Formula, Symmetry, Case, Method, Remark, Result
W3Si4, I4/mmm, -, SCAN, -, density of states within about 0.4 eV of the Fermi level 0.196 states/eV per atom
Ta2MoRh9, P4/mmm, "Mo_Ta[0] defect, 48-atom simulation cell", HSE03, -, density of states within about 0.4 eV of the Fermi level 0.501 states/eV per atom
Sr2Pt3Sn, R-3m, "K_Sr defect, 1/8 substitution", PBEsol, -, density of states within about 0.4 eV of the Fermi level 0.438 states/eV per atom
Sr3Cr2O8, R-3m, "N_i[0] defect, 26-atom simulation cell", LDA, -, density of states within about 0.4 eV of the Fermi level 0.679 states/eV per atom; net spin moment of the cell 0.000 μB
Hf4IrPd, P4/mcc, -, PBEsol, -, density of states within about 0.4 eV of the Fermi level 1.112 states/eV per atom
NbSn2S6, -, "v_S[0] defect (next to 1 Nb and 2 Sn) in a sheet, 27-atom simulation cell", optB88-vdW, -, density of states within about 0.4 eV of the Fermi level 0.263 states/eV per atom
1T-vanadium disulfide, P-3m1, "Ga_V defect, 1/9 substitution", LDA, -, density of states within about 0.4 eV of the Fermi level 0.665 states/eV per atom; spin polarisation near the Fermi level 6.95 %; net spin moment of the cell 2.698 μB; largest spin moment on one atom 0.350 μB
Mg3Zn8Sn, P3m1, "neutral Zn vacancy (site 3 of 4), 36-atom cell", vdW-DF3-opt1, -, density of states within about 0.4 eV of the Fermi level 0.326 states/eV per atom
LaPdP, P63/mmc, "Pt_Pd defect, 1/8 substitution", HSE06, doubtful, density of states within about 0.4 eV of the Fermi level 0.210 states/eV per atom
LaNi2GeSb, P4/nmm, -, vdW-DF2, -, density of states within about 0.4 eV of the Fermi level 0.538 states/eV per atom
ScNi9Ge2, P4/mmm, "Si substituting for Ge, 1 in 8", r2SCAN+rVV10, -, density of states within about 0.4 eV of the Fermi level 0.737 states/eV per atom
Mn5B2Ge, Fmmm, "neutral B-on-Ge antisite, 32-atom cell", PBEsol, -, density of states within about 0.4 eV of the Fermi level 0.834 states/eV per atom; spin polarisation near the Fermi level 23.92 %; net spin moment of the cell 30.51 μB; largest spin moment on one atom 1.760 μB
Cu4Sn3Bi, Pmm2, "Sb substituting for Sn (site 3 of 3), 16.7% Sb", BEEF-vdW, -, density of states within about 0.4 eV of the Fermi level 0.387 states/eV per atom
Y2ZrN3, I4/mmm, "O_i[0] defect, 30-atom simulation cell", r2SCAN+D3(BJ)-ATM, -, density of states within about 0.4 eV of the Fermi level 0.134 states/eV per atom
PtIn2, Fm-3m, "Si_Pt defect, dopant: Si, 6.25%", PBEsol, doubtful, density of states within about 0.4 eV of the Fermi level 0.353 states/eV per atom
Ti2Te3, R-3, -, PBEsol, -, density of states within about 0.4 eV of the Fermi level 0.711 states/eV per atom
LaPt4Ag, F-43m, "Cu_Pt defect, 1/16 substitution", HSE06, -, density of states within about 0.4 eV of the Fermi level 0.480 states/eV per atom
Mg4ScRh5, P4/mmm, "Al_Mg defect (next to 5 Mg, 8 Rh and 1 Sc), 1/16 substitution", r2SCAN, -, density of states within about 0.4 eV of the Fermi level 0.463 states/eV per atom
ScRhCoIn, F-43m, "v_Co[0] defect, 32-atom simulation cell", r2SCAN, -, density of states within about 0.4 eV of the Fermi level 0.449 states/eV per atom
TaW2MoSe8, P-6m2, "Mo_W[0] defect, 36-atom simulation cell", rVV10, -, density of states within about 0.4 eV of the Fermi level 0.237 states/eV per atom
CaMg4Ge3, P4/mmm, -, vdW-DF3-opt1, -, density of states within about 0.4 eV of the Fermi level 0.209 states/eV per atom
6R-TaSe2, R3m, "Bi substituting for Se (site 1 of 4), 1 in 16", rVV10, "doubtful: the cells may differ in a second way, such as a distortion that only some of them made, so their differences needn't come from the stated change", density of states within about 0.4 eV of the Fermi level 0.588 states/eV per atom
Y2Pt4InGa, P-3m1, -, r2SCAN+SOC, -, density of states within about 0.4 eV of the Fermi level 0.468 states/eV per atom
6R-calcium disilicide, -, -, OFR2, -, density of states within about 0.4 eV of the Fermi level 0.166 states/eV per atom
YScZnIn, F-43m, -, LDA, -, density of states within about 0.4 eV of the Fermi level 0.746 states/eV per atom
HfPd2In, P4/mmm, "Al_In defect, +1.6% biaxial strain in the (001) plane (indexed on the ordered cell), 1 in 8", HSE06, -, density of states within about 0.4 eV of the Fermi level 0.390 states/eV per atom
Ca2Pt3Sb, R-3m, "neutral Sb-on-Pt antisite, 24-atom cell", r2SCAN, -, density of states within about 0.4 eV of the Fermi level 0.375 states/eV per atom
Ru2Ni5Ge2Si2, P3m1, "Al_Ni defect (next to 1 Ge, 3 Ni, 6 Ru and 4 Si), 1/15 substitution", PBEsol, -, density of states within about 0.4 eV of the Fermi level 0.526 states/eV per atom
Sm3AlC, Pm-3m, "Si substituting for Al, 1 in 8", HSE06, -, density of states within about 0.4 eV of the Fermi level 0.501 states/eV per atom; spin polarisation near the Fermi level 19.66 %; net spin moment of the cell 122.7 μB; largest spin moment on one atom 5.025 μB
B2 PdCu, -, "Si_Cu defect, dopant: Si, 25%", HSE06, -, density of states within about 0.4 eV of the Fermi level 0.300 states/eV per atom
Ti2ZnSb3, P-4m2, "In substituting for Zn, 1 in 4", HISS, -, density of states within about 0.4 eV of the Fermi level 0.437 states/eV per atom
V6IrGe, Pm-3, "Zn substituting for Ge, 1 in 4", BEEF-vdW, -, density of states within about 0.4 eV of the Fermi level 1.063 states/eV per atom